DFT results

Zr2Sn3S10 in P-3m1, S_Sn (q = 0) defect (site 2 of 2), 45-atom cell
functional: HSE06+D3(BJ)
computed largest E_g near the Fermi energy: 1.773 eV
computed energy gap between occupied and unoccupied states: 1.773 eV

SrRuIr2Ga4 in R-3m, Ca substituting for Sr, 1 in 4
functional: r²SCAN+SOC
density of states N(E) averaged over approximately E_F ± 0.4 eV: 0.355 states/eV per atom

Ba2ZrTiN4 in P4mm, V_Ba (q = 0) defect (14-fold site), 32-atom cell
functional: PBEsol
mean radial displacement of the defect's first coordination shell (positive outward): 0.045 Å
greatest distance moved by any host atom: 0.147 Å

HfTi3Pt18In2 in I4mm
functional: PBEsol
ΔE_f: -0.79 eV atom⁻¹

CoPd2 (1 0 0) surface in C2/m, 9.7 Å film
functional: r2SCAN
density of states N(E) averaged over approximately E_F ± 0.2 eV: 0.796 states/eV per atom
spin polarisation of the electronic states near the Fermi level: -67.45 %
largest atomic spin magnetic moment: 2.272 μB

Mg4LaY in F-43m, Ag substituting for Mg, 1 in 32
functional: PBEsol
density of states N(E) averaged over approximately E_F ± 0.4 eV: 1.034 states/eV per atom

ScLiHfSe4 in Imma
functional: HSE06
computed E_g: 1.61 eV

Sc3Te2Se2 in P-1, Y_Sc defect (next to 3 Se and 3 Te), 1 in 12
functional: optB88-vdW
density of states N(E) averaged over approximately E_F ± 0.4 eV: 0.384 states/eV per atom

InAlSb2 (11-20) surface in R3m, 11.2 Å film
functional: r2SCAN
IP: 4.93 eV

chalcopyrite MgSnSb2
functional: MACE-MPA-0 (machine-learned potential)
minimum optical phonon frequency ω_min at the Γ point (imaginary modes negative): 36.80 cm^-1

Y4IrAg3 (1 1 0) surface in P4/mmm, 4.9 Å film
functional: r2SCAN
surface energy σ: 1.02 J/m²

Al3Ga5N4P4 in P1
functional: PET-MAD-S 1.6 (machine-learned potential)
ΔE_f: -0.59 eV atom⁻¹

β-strontium carbodiimide (11-20) surface, 3.9 Å film
functional: PBEsol
IP: 4.89 eV

Ba2SrLa4O9 in R3
functional: HSE06
enthalpy of mixing ΔH_mix from the R3 end members Ba3La4O9 and Sr3La4O9: -1.128 meV atom⁻¹

LaFe (11-20) surface in R-3m, 3.9 Å film
functional: MACE-MPA-0 (machine-learned potential)
surface energy σ: 1.02 J/m²

wurtzite-stannite Cu2ZnGeS4 in Pmn21
functional: HSE06
volume: 18.9 Å³ per atom